- amorphous Si2N2O surface bearing 1.7 NH2 groups, 3.4 OH groups and 3.4 NH groups per square nanometer, etch step (*NH)(*O)SiF2 + HF(g) → (*O)SiF3···*NH2 (HF adding across the Si-N back bond, with a neighbouring group of the surface as the proton's relay; once the site has reacted with 1 HF), Si–F = 1.58/1.60 Å, Si–O = 1.62 Å and Si–N = 1.68 Å at the reacting Si before the step, 1.18 nm² supercell: transition-state theory on r²SCAN+rVV10 (remark: this method missed its lab check on barriers; a higher saddle may lie on the way; its edge-sharing tetrahedra may be unusually reactive; one patch of a glass that a learned potential made; one site of one small amorphous model; the surface is metastable, as it has a lower form) log₁₀ of the barrier-crossing rate (s⁻¹ per free site) from the gas phase at 250 °C and 1 Torr 0.1, log₁₀ of the barrier-crossing rate (s⁻¹ per free site) from the gas phase at 600 °C and 1 Torr 0.7, log base 10 of the per-second reaction rate constant of the adsorbed species at 25 °C -7.9, log base 10 of the per-second reaction rate constant of the adsorbed species at 250 °C 0.7, log base 10 of the per-second reaction rate constant of the adsorbed species at 600 °C 5.2
- gas-phase dissociation WHEt5⁻ (rearranged) → WHEt4 + C2H5⁻: ωB97M-V//ωB97X-D3(BJ) (remark: not checked against measurements) E_diss at 0 K 3.01 eV
- α-cristobalite SiO2(101) surface with 4.9 single silanol groups per nm², band of the O-H stretch of OH bonded to Hf (the lower in wavenumber of 2 such; one mode per cell) at the reacting site before the step O-HfCl(OH)2* + H2O → O-Hf(OH)3* + HCl (earlier: HfCl4 binds at O-H and loses Cl as HCl, then H2O replaces the grafted group's Cl with OH, releasing HCl (twice)), lateral cell size 1.6 nm²: rev-vdW-DF2 average bond length for the stretching mode 0.973 Å
- slab model of the tetragonal ZrO2 (112) surface (P42/nmc, free-standing, 10 cation layers), indices in the a, b, c = 3.6, 3.6, 5.2 Å setting, adsorbate-free: LDA on r²SCAN+rVV10 geometries (remark: not checked against measurements; it may have no barrier to the lower form; only metastable) E_surf (mean of both faces) 1.83 J/m^2, ΔE vs. bulk monoclinic (P21/c) 477.9 meV per cation, magnitude of the vacuum-level step across the film 0.00 eV
- transition state of the gas-phase protolysis WHCp2(OH) + H2O → WCp2(OH)2 + H2, singlet reaction channel: ωB97X-D3(BJ) magnitude of ν_imag 732 cm-1, length of the extra tungsten-hydrogen bond connecting the two reaction partners 1.90 Å, Mayer bond order (MBO) of the additional W–H bond linking the reactants 0.27, q_Hirshfeld (first reactant fragment) 0.12 e
- Si–Si bond oxidation by H2O2 in the presence of HF in water (SiH(SiH3)(OH)-SiH3 cluster model of Si), extra explicit H2O: 3, etchant: 1 M and preassociated, oxidation: single-step: DLPNO-CCSD(T)/CBS//B3LYP-D4 plus ωB97M-V/SMD solvation (remark: this method missed its lab check) ΔG‡(25 °C, largest rise from reactants or any earlier minimum) 98.4 kJ/mol, log10(k_Eyring/s⁻¹) per bond at 25 °C with 1 mol/L pre-associated etchant -4.4
- orthorhombic HfO2 (space group No. 29), Ta_Hf, charge -2, spin 1/2, about C1 symmetry, nucleus: O with 4 Hf at 2.13 to 2.25 Å, 3.67 Å from the atom with the most spin: r²SCAN on HSE06 geometries (remark: this charge is never the stable one; the electron may be partly the host's own; in a test radical the isotropic part was over 25% off the all-electron value) isotropic ¹⁷O HFCC -6.78 MHz, ¹⁷O dipolar hyperfine coupling T (A∥ = a_iso + 2T) -1.62 MHz
- interstitial H near the interface of amorphous HfO2 on amorphous Al2O3, 1.9 Å into the amorphous Al2O3 from interface 1, bonded to 1 O at charge +1, bonded to 2 Al at charge -1: HISS (remark: one site in one model; a metastable level in HSE06; the H stays a proton, with its electrons on the stack's own atoms; the same calculation in HSE06 missed its lab check) +1/0 trap level above the valence band edge of amorphous HfO2 6.06 eV
- amorphous Al3O3N with one added Ni atom, averaged over the lowest-energy site in each cell: PBEsol on r²SCAN geometries (remark: not checked against measurements; a learned potential made the glass) charge-state transition level (+2/+1) referenced to the VBM 1.04 eV, charge-state transition level (+1/0) referenced to the VBM 1.51 eV
- antipolar o-HfO2 (Pbca) with 6.25% of cation sites occupied by Ba and 6.25% by Mo, fully relaxed Hf28Ba2Mo2O64 supercell, one special quasi-random structure: LDA (remark: not checked against measurements) smallest of the three pseudocubic lattice parameters 5.003 Å, pseudocubic lattice parameter bpc, with apc ≤ bpc ≤ cpc 5.050 Å, largest pseudocubic lattice parameter 5.196 Å
- amorphous In-Ga-Zn oxide (In:Ga:Zn = 1:3:2), O atom (bonded to 2 Ga and 1 Zn; to 3 Ga and 1 Zn without the defect; 3.20 Å from the defect) at an O vacancy with one H 2.5 Å away (charge -1; as H on metal; the missing O was bonded to 2 In, 1 Ga and 1 Zn; the metals nearest to the vacant site are In at 1.8 Å, In at 1.9 Å, Ga at 2.3 Å, Zn at 2.5 Å and Zn at 3.7 Å): LAK on r²SCAN geometries (remark: such values missed their lab check; a learned potential made the glass; metals trap two of the electrons, and in HSE06 such forms are almost never as stable as charge +1) ¹⁷O QCC (C_Q) -3.87 MHz
- the reaction Co(acac)3* → Co(CH3C(O)CHC(CH2)O)(acac)2* + H* on Co/Si-terminated CoSi(100) precovered with 2.6 CH3 per nm², 1.56 nm² cell, acac: acetylacetonate: harmonic transition-state theory on rev-vdW-DF2 (remark: this method missed its lab check on clean surfaces' barriers; any barrier to entering the layer is left out; may be too fast, as any rise to the separated fragments isn't counted) decadic logarithm of the reactive sticking coefficient at 300 °C in the absence of blocking by the layer 0.0
- orthorhombic IrSi (space group No. 62), vacancy-assisted Ge migration, Si-substitutional, in a pair with V_Si, axes chosen so that c > a > b: PBEsol on r²SCAN geometries (remark: the same calculation in r2SCAN missed its lab check) activation energy of diffusion at a fixed vacancy concentration 1.23 eV
- rutile TiO2 (space group No. 136), Tc_Ti, charge +2, spin 1/2, about C2 symmetry, nucleus: O with 3 Ti at 1.90 to 2.04 Å, 3.57 Å from the atom with the most spin, mean of 2 alike: PBEsol on HSE06 geometries isotropic ¹⁷O HFCC 0.03 MHz, ¹⁷O dipolar hyperfine coupling T (A∥ = a_iso + 2T) -0.80 MHz, net unpaired spin inside the atomic Voronoi polyhedron 0.003 electrons
- surface step MoO2Cl2* + Al* → MoO2Cl* + AlCl* on an Mo(321) slab carrying 5.4 preadsorbed Al atoms per nm², simulation cell of 1.11 nm² in the surface plane: optB88-vdW//rev-vdW-DF2 (remark: the same calculation in rev-vdW-DF2 missed its lab check on clean surfaces' barriers; it may split as it lands) activation barrier from reactants adsorbed at infinite separation 0.39 eV
- cubic Y2O3 (space group No. 206), (F_O + Hf_Y) complex, charge -2, spin 1, on the Y site with 6 O at a mean 2.28 Å, about C1 symmetry, nucleus: Y with 5 O at 2.23 to 2.38 Å, with the most spin: HSE06 (remark: hardly checked against measurements for such a metal; the orbital term is left out, and may be large; the isotropic part lacks core polarization) ⁸⁹Y HFC principal value (smallest in magnitude) -19.2 MHz, yttrium-89 principal hyperfine coupling of intermediate magnitude -21.3 MHz, ⁸⁹Y hyperfine A-tensor eigenvalue of largest magnitude -26.0 MHz
- bilayer of PtSSe (S-Pt-Se from the bottom) on PtSSe (Se-Pt-S from the bottom) in AcB CbA stacking, stacking order: bottom → top, anions: uppercase: optB86b-vdW (remark: not checked against measurements) interlayer shear mode of rigid layers 12.0 cm-1, interlayer breathing mode of rigid layers 28.9 cm-1
- V_Si + H near the SiO2/4H-SiC interface (polar faces), 0.7 Å inside 4H-SiC from interface 1, SiO2/4H-SiC on the (0001) Si face: r²SCAN (remark: one site in one model; the defect moves or rebonds away from this site; includes a wider rearrangement of the stack; a broken-symmetry spin state; not checked against measurements) detachment energy of hydrogen as a free atom, with the charge state staying at +1 1.88 eV, hydrogen binding energy referenced to the isolated atom (Fermi energy at the center of the 4H-SiC bandgap, positive if favorable) 3.19 eV
- amorphous In-Ga-Zn-O (In:Ga:Zn = 2:1:3), Zn atom (bonded to 4 O; 3.43 Å from the defect) at interstitial H (charge +1; as a hydroxyl; nearest metals Ga at 2.4 Å, In at 2.5 Å, Zn at 2.6 Å, Zn at 2.7 Å and In at 3.2 Å): r²SCAN (remark: such values missed their lab check; a learned potential made the glass; includes a lasting rearrangement of the glass) ⁶⁷Zn quadrupolar coupling constant C_Q 24.4 MHz, quadrupole asymmetry parameter η 0.50
- diffusion of the pair of substitutional Cu and a vacancy on Ru sites along the Σ9 (221)[1-10] symmetric tilt grain boundary in CsCl-type RuAl: RPBE (remark: not checked against measurements) diffusion barrier along [1-10] 1.70 eV, diffusion barrier along [11-4] 2.76 eV, minimum migration barrier over directions, relative to the bulk value -0.41 eV, migration barrier in the easiest direction minus the bulk's, plus the segregation energy -1.16 eV
- (01-12) face of α-AlF3 after addition of one AlF3 formula unit, ligand transfer F* + NbCl5 → Cl* + NbFCl4, which hands Cl to the added Al atom (originally bonded to 5 F), lateral cell area of 1.92 nm²: HSE06-D3(BJ)//r²SCAN+rVV10 (remark: r2SCAN+rVV10 missed its lab check on barriers; a higher saddle may lie on the way; a lower path may exist; a more strongly bound state lies off this path; the barrier may be largely the molecule's release from another site) effective barrier including desorption, defined as the largest rise from any state to a later state 1.83 eV
- O_As defect near the interface between Al2O3 and As-terminated In0.5Ga0.5As(001), IF 1, upper As-terminated (001) In0.5Ga0.5As face against Al2O3, depth 4.4 Å in In0.5Ga0.5As, NN: 2 Ga, 2 In: r²SCAN (remark: one site in one model; a metastable level in HSE06; includes a wider rearrangement of the stack; the same calculation in HSE06 missed its lab check) Et − Ev (0/-1), In0.5Ga0.5As 0.05 eV
- CdTe (space group F-43m) doped with 9.0×10²⁰ cm⁻³ Br occupying 6.25% of the Te sublattice, periodically arranged neutral impurities, cell dimensions from r2SCAN+rVV10 for the undoped crystal, no spin-orbit interaction: r²SCAN (remark: the same calculation in HSE06 missed its lab check) rigid-band blue shift of the absorption edge of the undoped host at the same electron density 1.275 eV, optical mass for the same number of electrons added to the frozen bands of the undoped host 0.368 m0, unscreened plasma frequency ħω_p (rigid-band model of the undoped host, same electron density) 1.84 eV
- cubic W(433) (space group No. 229), off-cut from (211), not reconstructed: LDA on rescaled PBEsol geometries (remark: not checked against measurements) E_surf 4.00 J/m^2 [measured: W (Im-3m): mean surface energy 2.9 J/m²]
- amorphous indium gallium oxide with an atomic In:Ga ratio of 2:1, H atom (neighbours Ga at 1.63 Å (which has 3 O), In at 1.95 Å (4 O); nearest O at 2.55 and 2.70 Å; H at 2.15 Å) at an O vacancy holding two H (charge 0; as two H on metals; the missing O was bonded to 2 In and 2 Ga; nearest metals Ga at 2.0 Å, Ga at 2.0 Å, In at 2.6 Å, In at 2.6 Å and Ga at 3.5 Å): LAK on r²SCAN geometries (remark: such values missed their lab check, which had only other elements; a learned potential made the glass) ²H quadrupolar coupling constant (C_Q) 0.075 MHz, quadrupole asymmetry parameter η 0.28
- amorphous indium zinc oxide with an atomic In:Zn ratio of 2:1, In atom (neighbours O at 2.09, 2.14, 2.21 and 2.23 Å; H at 2.14 Å; nearest metal In at 3.17 Å; 1.76 Å from the defect) at an O vacancy with one H 3.1 Å away (charge 0; as H on metal; the missing O was bonded to 3 In and 1 Zn; the metals nearest to the vacant site are In at 1.8 Å, In at 2.2 Å, In at 2.2 Å, In at 3.4 Å and In at 3.5 Å): LAK on r²SCAN geometries (remark: a learned potential made the glass; the structure isn't a minimum in HSE06; this form is never the stable one in HSE06) l = 0 component of the spin population in the atom's PAW augmentation sphere 0.044 electrons, np↑ − np↓ within the atomic PAW sphere 0.047 electrons, on-site d spin population (PAW sphere) 0.010 electrons
- the aqueous cleavage of the Ti-O bond of TiF3-OSi(OH)3 (a cluster model of a silicate of Ti) by HF with H3O⁺, 3 further explicit waters, etchant at 1 mol/L, its parts already together, a path on which the metal first binds the new group: LC-ωPBE-D3(BJ)/SMD//B3LYP-D4 (remark: this method missed its lab check; includes the metal's uptake of water; the metal may hold too few waters; forms with a further bridge, which can be much lower, were left out) Gibbs free energy of the reactant complex relative to the separated reactants at 25 °C -1.7 kJ/mol, Gibbs free energy difference ΔG at 25 °C of transition state 1 (Ti-F formation accompanied by H transfer) with respect to the sum of the isolated reactants 16.6 kJ/mol, relative Gibbs energy of intermediate 1 (bond intact, new group other than H2O on the metal center, 25 °C, separated reactants = 0) -18.2 kJ/mol, ΔG‡(TS2, H transfer) measured from the separated reactants at 25 °C -15.4 kJ/mol, ΔG(IM2) relative to isolated reactants (bond unbroken, new metal-bound group other than H₂O, T = 25 °C) -24.3 kJ/mol, ΔG(separated reactants → Ti-O cleavage TS3) at 25 °C 8.3 kJ/mol
- thermal ALD of ZrSi2 on Si-terminated ZrSi2(021) (axes c < a < b) from Zr(CH3)2Cp2, then SiH4, doses: 10 Pa for 2 s then 100 Pa for 10 s, with 5 s purges: a mean-field microkinetic model on RPBE//rev-vdW-DF2 (worse than guessing on published processes) (remark: this model missed its lab check; the model has no sink for the precursor's carbon, so any that stays limits growth; no growth of ZrSi2; that may be false, as this functional puts deposition too far uphill; not yet steady) net Si gain per ALD cycle at a substrate temperature of 400 °C 0.025 atoms/nm², net Zr gain per ALD cycle at a substrate temperature of 400 °C 0.00 atoms/nm²
- Al3Sc (space group Pm-3m), randomly placed Ti atoms on Sc sites, 5.8 per 100 lattice sites, or 23% of the Sc sites: r²SCAN on PBEsol geometries DOS at EF 0.30 states/(eV atom)
- 4H-SiC (space group P63mc), Ir on C's site, 4H polytype, quasi-cubic (k) C site, charge -1, Ir relaxed off the site: HSE06 (remark: from a small supercell, whose images affect the defect strongly) on-site force constant of Ir along the softest direction 24.9 eV/Å², on-site IFC of Ir (intermediate axis) 25.4 eV/Å², maximum principal value of the onsite force-constant tensor Φii of the iridium atom 32.7 eV/Å²
- amorphous In-Ga-Zn-O (In:Ga:Zn = 3:1:1), In atom (neighbours O at 2.14, 2.17, 2.23, 2.26 and 2.35 Å; H at 1.85 Å; nearest metal Zn at 3.11 Å; 1.85 Å from the defect) at interstitial H (charge -1; as H on metal; nearest metals In at 1.8 Å, In at 2.0 Å, Ga at 3.2 Å, Zn at 3.3 Å and Ga at 3.5 Å): r²SCAN ΔSCF (remark: not checked against measurements; a learned potential made the glass; usually not the lowest form at this charge; without the cell's charged background, about 0.2 eV higher per unit of positive charge) core-electron binding energy shift ΔCEBE of In 3d from the In mean in the defect-free film -0.06 eV
- V_Ga near the SiO2/GaN interface on the polar faces of GaN, 5.9-Å depth in GaN relative to interface 1, (0001) (Ga-polar) GaN face adjoining SiO2, bonded to 4 N atoms: HSE06 (remark: one site in one model; not converged with the cell's size; an unsure charge correction; this method missed its lab check) effective electron correlation energy, U_eff, of the defect in charge state -1 0.36 eV, effective electron correlation energy, U_eff, of the defect in charge state -2 0.43 eV